First-principles data

GaAlCu4Y in I-4m2, tetragonal by SevenNet-l3i5 (machine-learned potential) -> energy of mixing from YCu4Al2 and YCu4Ga2 in the I4/mmm structure -7.001 meV/atom